* intermetallic Sr2Zn2Sn3 (Cmcm): DFT (r2SCAN) electrons per atom (filled shells, Zn 3d) 10, band centre from the Fermi level (filled shells, Zn 3d) -7.82 eV, electrons per atom (filled shells, Sn 5s) 1.6, band centre from the Fermi level (filled shells, Sn 5s) -7.61 eV, electrons per atom (filled shells, Sn 5p) 3.6, band centre from the Fermi level (filled shells, Sn 5p) -2.52 eV
* BaCeAgTe2Se (Cmcm): r2SCAN+rVV10 electrons per atom (filled shells, Ag 4d) 9.8, band centre from the valence band top (filled shells, Ag 4d) -4.57 eV, electrons per atom (filled shells, Ba 5p) 6.0, band centre from the valence band top (filled shells, Ba 5p) -13.72 eV, electrons per atom (filled shells, Ce 5d) 1.9, electrons per atom (filled shells, Ce 4f) 1.3
* BaHgPdF6 (barium mercury palladium fluoride) (C2): DFT (r2SCAN) electrons per atom (filled shells, F 2p) 5.7, band centre from the valence band top (filled shells, F 2p) -3.42 eV
* Zn2MnSe3 (zinc manganese selenide) (Cc): DFT (r2SCAN) electrons per atom (filled shells, Zn 3d) 10, band centre from the valence band top (filled shells, Zn 3d) -6.43 eV, electrons per atom (filled shells, Mn 3d) 5.3, band centre from the valence band top (filled shells, Mn 3d) -2.48 eV, electrons per atom (filled shells, Se 4p) 5.1, band centre from the valence band top (filled shells, Se 4p) -2.49 eV
* Cu2O(SeO3) (P213): r2SCAN+U electrons per atom (filled shells, Cu 3d) 9.2, band centre from the valence band top (filled shells, Cu 3d) -3.24 eV, electrons per atom (filled shells, Se 4p) 2.1, band centre from the valence band top (filled shells, Se 4p) -5.15 eV, electrons per atom (filled shells, O 2p) 5.0, band centre from the valence band top (filled shells, O 2p) -3.20 eV
* La2Pd3PtSb4 (lanthanum palladium platinum antimonide) (P-4m2): DFT (r2SCAN) electrons per atom (filled shells, Pt 5d) 9.1, band centre from the Fermi level (filled shells, Pt 5d) -3.47 eV, electrons per atom (filled shells, Sb 5s) 1.6, band centre from the Fermi level (filled shells, Sb 5s) -9.96 eV, electrons per atom (filled shells, Sb 5p) 3.4, band centre from the Fermi level (filled shells, Sb 5p) -3.73 eV
* La6OsO12 (lanthanum osmium oxide) (R-3): DFT (r2SCAN) electrons per atom (filled shells, La 5d) 1.1, band centre from the valence band top (filled shells, La 5d) -2.98 eV, electrons per atom (filled shells, La 4f) 0.2, band centre from the valence band top (filled shells, La 4f) -2.04 eV, electrons per atom (filled shells, Os 5d) 5.0, band centre from the valence band top (filled shells, Os 5d) -4.95 eV
* ordered Zr2.5Ti0.5Zn2 (P4/mmm): DFT (r2SCAN) electrons per atom (filled shells, Zr 4d) 3.4, band centre from the Fermi level (filled shells, Zr 4d) -1.52 eV, electrons per atom (filled shells, Ti 3d) 2.9, band centre from the Fermi level (filled shells, Ti 3d) -0.94 eV, electrons per atom (filled shells, Zn 3d) 9.9, band centre from the Fermi level (filled shells, Zn 3d) -7.19 eV
* SnCl4·3H2O (P21/c): r2SCAN+rVV10 electrons per atom (filled shells, H 1s) 0.4, band centre from the valence band top (filled shells, H 1s) -6.94 eV, electrons per atom (filled shells, Cl 3p) 5.4, band centre from the valence band top (filled shells, Cl 3p) -0.96 eV
* TaGe2 (P6222): DFT (r2SCAN) electrons per atom (filled shells, Ta 5d) 4.2, band centre from the Fermi level (filled shells, Ta 5d) -2.91 eV, electrons per atom (filled shells, Ge 4s) 1.3, band centre from the Fermi level (filled shells, Ge 4s) -9.07 eV, electrons per atom (filled shells, Ge 4p) 2.7, band centre from the Fermi level (filled shells, Ge 4p) -4.37 eV
* Li3FeHP2O8 (P-1): r2SCAN+U electrons per atom (filled shells, Fe 3d) 6.2, band centre from the valence band top (filled shells, Fe 3d) -3.15 eV, electrons per atom (filled shells, H 1s) 0.4, band centre from the valence band top (filled shells, H 1s) -9.38 eV, electrons per atom (filled shells, P 3p) 1.1, band centre from the valence band top (filled shells, P 3p) -6.86 eV
* Sc3GaTe2 (scandium gallium telluride) (C2/m): DFT (r2SCAN) electrons per atom (filled shells, Sc 3d) 1.8, band centre from the Fermi level (filled shells, Sc 3d) -2.03 eV, electrons per atom (filled shells, Ga 4s) 1.3, band centre from the Fermi level (filled shells, Ga 4s) -5.97 eV, electrons per atom (filled shells, Ga 4p) 2.8, band centre from the Fermi level (filled shells, Ga 4p) -1.17 eV
* intermetallic Ti3Ni2Zn3 (P-62m): DFT (r2SCAN) electrons per atom (filled shells, Ti 3d) 3.1, band centre from the Fermi level (filled shells, Ti 3d) -1.98 eV, electrons per atom (filled shells, Ni 3d) 8.8, band centre from the Fermi level (filled shells, Ni 3d) -2.79 eV, electrons per atom (filled shells, Zn 3d) 9.9, band centre from the Fermi level (filled shells, Zn 3d) -7.32 eV
* Pd9Ga2Te (P4/mmm): DFT (r2SCAN) electrons per atom (filled shells, Te 5s) 1.8, band centre from the Fermi level (filled shells, Te 5s) -12.42 eV, electrons per atom (filled shells, Te 5p) 3.7, band centre from the Fermi level (filled shells, Te 5p) -5.55 eV
* Na3BiSiO4(CO3) (P21/m): DFT (r2SCAN) electrons per atom (filled shells, C 2p) 1.4, band centre from the valence band top (filled shells, C 2p) -6.57 eV, electrons per atom (filled shells, O 2p) 5.0, band centre from the valence band top (filled shells, O 2p) -3.26 eV
* YNiBN (P4/nmm): DFT (r2SCAN) electrons per atom (filled shells, Y 4d) 1.7, band centre from the Fermi level (filled shells, Y 4d) -4.01 eV, electrons per atom (filled shells, Ni 3d) 8.7, band centre from the Fermi level (filled shells, Ni 3d) -2.55 eV, electrons per atom (filled shells, B 2p) 2.3, band centre from the Fermi level (filled shells, B 2p) -4.65 eV
* intermetallic Tb2Au2In (P4/mbm): DFT (r2SCAN) electrons per atom (filled shells, In 5p) 2.4, band centre from the Fermi level (filled shells, In 5p) -2.26 eV
* Ba4SrCa2 (R-3m): DFT (r2SCAN) electrons per atom (filled shells, Ba 5p) 6.0, band centre from the Fermi level (filled shells, Ba 5p) -14.61 eV
* intermetallic BaZnGa (P-1): DFT (r2SCAN) electrons per atom (filled shells, Ba 5p) 6.0, band centre from the Fermi level (filled shells, Ba 5p) -14.02 eV, electrons per atom (filled shells, Zn 3d) 10, band centre from the Fermi level (filled shells, Zn 3d) -7.25 eV, electrons per atom (filled shells, Ga 4s) 1.6, band centre from the Fermi level (filled shells, Ga 4s) -5.86 eV
* C28H26N4S4 (P-1): r2SCAN+rVV10 electrons per atom (filled shells, S 3p) 3.7, band centre from the valence band top (filled shells, S 3p) -4.12 eV
* ordered In0.5Ga0.5AlS3 (C2/c): DFT (r2SCAN) electrons per atom (filled shells, Al 3p) 1.6, electrons per atom (filled shells, S 3p) 4.7, band centre from the valence band top (filled shells, S 3p) -2.31 eV
* C10H10LiNO3 (C2): r2SCAN+rVV10 electrons per atom (filled shells, H 1s) 0.7, band centre from the valence band top (filled shells, H 1s) -6.00 eV
* intermetallic Ca2Ni3PtSn4 (P-4m2): DFT (r2SCAN) electrons per atom (filled shells, Sn 5p) 3.1, band centre from the Fermi level (filled shells, Sn 5p) -3.11 eV
* tetragonal KN3: DFT (r2SCAN) electrons per atom (filled shells, K 3p) 6.0, band centre from the valence band top (filled shells, K 3p) -12.35 eV, electrons per atom (filled shells, N 2p) 3.3, band centre from the valence band top (filled shells, N 2p) -4.07 eV
* ZrTiMoO6 (Pc): r2SCAN+U electrons per atom (filled shells, Zr 4d) 1.7, band centre from the valence band top (filled shells, Zr 4d) -4.65 eV, electrons per atom (filled shells, Ti 3d) 1.8, band centre from the valence band top (filled shells, Ti 3d) -4.54 eV, electrons per atom (filled shells, Mo 4d) 3.7, band centre from the valence band top (filled shells, Mo 4d) -3.80 eV
* La2Zn2Ge (C2/m): DFT (r2SCAN) electrons per atom (filled shells, Ge 4s) 1.5, band centre from the Fermi level (filled shells, Ge 4s) -8.46 eV, electrons per atom (filled shells, Ge 4p) 3.5, band centre from the Fermi level (filled shells, Ge 4p) -2.21 eV
* intermetallic Mg5Pd2Ga5 (C2/m): DFT (r2SCAN) electrons per atom (filled shells, Pd 4d) 9.4, band centre from the Fermi level (filled shells, Pd 4d) -3.85 eV, electrons per atom (filled shells, Ga 4s) 1.4, band centre from the Fermi level (filled shells, Ga 4s) -6.51 eV, electrons per atom (filled shells, Ga 4p) 2.8, band centre from the Fermi level (filled shells, Ga 4p) -3.12 eV
* intermetallic IrIn5 (Pmma): DFT (r2SCAN) electrons per atom (filled shells, Ir 5d) 8.2, band centre from the Fermi level (filled shells, Ir 5d) -2.73 eV, electrons per atom (filled shells, In 5s) 1.1, band centre from the Fermi level (filled shells, In 5s) -5.34 eV, electrons per atom (filled shells, In 5p) 1.9, band centre from the Fermi level (filled shells, In 5p) -3.64 eV
* intermetallic YGa5Al (P4/mmm): DFT (r2SCAN) electrons per atom (filled shells, Y 4d) 2.4, band centre from the Fermi level (filled shells, Y 4d) -3.11 eV, electrons per atom (filled shells, Ga 4s) 1.2, band centre from the Fermi level (filled shells, Ga 4s) -6.00 eV, electrons per atom (filled shells, Ga 4p) 1.9, band centre from the Fermi level (filled shells, Ga 4p) -3.58 eV
* Ba3LaInW2O12 (R3m): DFT (r2SCAN) electrons per atom (filled shells, In 5s) 0.5, band centre from the valence band top (filled shells, In 5s) -5.56 eV, electrons per atom (filled shells, In 5p) 0.7, band centre from the valence band top (filled shells, In 5p) -3.53 eV, electrons per atom (filled shells, W 5d) 3.1, band centre from the valence band top (filled shells, W 5d) -4.00 eV
* C25H32N2O7 (P1): r2SCAN+rVV10 electrons per atom (filled shells, C 2p) 2.7, band centre from the valence band top (filled shells, C 2p) -4.68 eV, electrons per atom (filled shells, H 1s) 0.7, band centre from the valence band top (filled shells, H 1s) -4.86 eV, electrons per atom (filled shells, O 2p) 4.5, band centre from the valence band top (filled shells, O 2p) -3.62 eV
* Ti2CoIr2CuIn2 (P-4m2): DFT (r2SCAN) electrons per atom (filled shells, Ti 3d) 2.8, band centre from the Fermi level (filled shells, Ti 3d) -2.32 eV, electrons per atom (filled shells, Co 3d) 7.8, band centre from the Fermi level (filled shells, Co 3d) -2.33 eV, electrons per atom (filled shells, Ir 5d) 8.1, band centre from the Fermi level (filled shells, Ir 5d) -3.02 eV